DFT results

Task: estimate the HSE06 result for the (110) facet of cubic intermetallic LaScAgGa (space group No. 216) (12.6 Å slab) (remark: doubtful: it includes the strain energy of another functional's geometry).
Answer: surface energy 0.98 J/m2

Task: estimate the GAM result for a two-dimensional (2D) nanosheet of hafnium zirconium titanium selenide (HfZrTi2Se8).
Answer: ionization energy 5.21 eV

Q: What does LDA give for the (110) facet of cubic intermetallic YRhPdIn (space group No. 216) (9.4 Å slab)?
A: The work function is 3.59 eV.

Task: estimate the HSE06 result for Mg substituting for Zn in WZn6 (space group Fm-3m) (1 in 24).
Answer: substitution energy 0.29 eV

Q: What does mBEEF give for the (10-10) surface of Pb2CdSe3 (space group P-3m1) (10.9 Å film)?
A: The theoretical band gap is 1.11 eV.

Task: estimate the HISS result for the (010) facet of monoclinic strontium iron niobate (space group No. 14) (11.1 Å slab) (remark: not the ground state).
Answer: theoretical band gap 3.70 eV
Measurements on bulk Sr2FeNbO6 (cubic double perovskite, Fm-3m) find a band gap of 2.06 eV.

Q: What does r2SCAN give for an In substitutional on Ir (In_Ir) in trigonal intermetallic Hf3Ir2CuAl3 (space group No. 157) (1-in-6 replacement)?
A: The lattice constant a is 7.127 Å, the lattice constant c is 3.479 Å, the mean distance from the doped site to its 9 nearest neighbours is 2.895 Å and the change in volume per atom is 2.366 %.

Q: What does PBEsol give for MgAg2SnSe4 (space group I-42m)?
A: The shear modulus (Hill average) is 12.73 GPa, the Young's modulus (Hill average) is 35.29 GPa, the elastic constant C11 is 59.99 GPa and the elastic constant C12 is 47.67 GPa.

Q: What does AM05 give for monoclinic intermetallic Ni5Pt3Sn8 (space group No. 12)?
A: The density of states within about 0.4 eV of the Fermi level is 0.430 states/eV per atom.

Q: What does HISS give for a neutral Se interstitial in Hf3Se4Te2 (space group C2/m) (27-atom cell)?
A: The theoretical widest gap near the Fermi level is 1.018 eV and the theoretical gap between filled and empty levels is 1.018 eV.

Q: What does HSEsol give for the (100) surface of Ti4Nb2CN5 (space group C2/m) (9.1 Å film)?
A: The density of states within about 0.2 eV of the Fermi level is 0.336 states/eV per atom.

Task: estimate the LDA result for the (010) surface of TiAl2 (space group Pmmn) (9.4 Å film).
Answer: density of states within about 0.2 eV of the Fermi level 0.830 states/eV per atom

Task: estimate the r²SCAN+rVV10 result for a Fe substitutional on Mn (Fe_Mn) in tetragonal rubidium potassium manganese fluoride (RbK2Mn2F7) (space group No. 139) (1-in-4 replacement) (remark: not the ground state).
Answer: substitution energy 1.63 eV

Q: What does rev-vdW-DF2 give for a neutral Sn-on-Pd antisite (site 1 of 3) in Pd5Sn (space group Cmmm) (36-atom cell, Pd-rich) (remark: doubtful: it includes the strain energy of another functional's geometry)?
A: The formation energy is 2.01 eV.

Task: estimate the PBEsol result for tetragonal intermetallic TiCo3Al2 (space group No. 123).
Answer: lattice constant a 2.902 Å, lattice constant c 8.427 Å, density 6.519 g/cm³, mean distance to the nearest neighbour 2.476 Å and shortest distance between two atoms 2.468 Å

Task: estimate the r2SCAN result for tetragonal intermetallic Ti5Rh4Pd (space group No. 123).
Answer: volume 14.9 Å³/atom

Task: estimate the optB88-vdW result for a neutral N interstitial in Mo2NiAl9 (space group P1) (36-atom cell).
Answer: density of states within about 0.4 eV of the Fermi level 0.388 states/eV per atom

Q: What does optPBE-vdW give for the (0001) facet of rhombohedral magnesium cobalt oxide (MgCoO3) (space group No. 148) (9.0 Å slab)?
A: The largest spin moment on one atom is 0.674 μB.

Task: estimate the PET-OMat-S (machine-learned potential) result for MoWNi8 (space group P2/m).
Answer: elastic Debye temperature 351.4 K

Q: What does r2SCAN give for the (10-10) surface of Rh2Co (space group P-3m1) (9.1 Å film)?
A: The surface energy is 2.41 J/m2.

Q: What does r²SCAN+rVV10 give for a Fe substitutional on Pd (Fe_Pd) in CsCl-type PdIn (1-in-16 replacement) (remark: doubtful)?
A: The net spin moment of the cell is 2.207 μB.

Task: estimate the MACE-MPA-0 (machine-learned potential) result for Al substituting for Ga in Ca2InGaN2 (space group P4mm) (1 in 4).
Answer: substitution energy -0.40 eV

Q: What does PBEsol give for a neutral missing C atom (v_C) (site 2 of 2) in tetragonal tungsten carbide (W4C3) (space group No. 139) (35 atoms per supercell)?
A: The density of states within about 0.4 eV of the Fermi level is 0.415 states/eV per atom.

Q: What does HISS give for monoclinic gallium aluminum antimonide (Ga3Al2Sb5) (space group No. 5)?
A: The theoretical band gap is 1.60 eV.
As measured, Al0.4Ga0.6Sb (alloy, F-43m) has a band gap of 1.16 eV (300 K, cast ingot, p-type 8.6e17 to 2.8e18 cm-3, optical).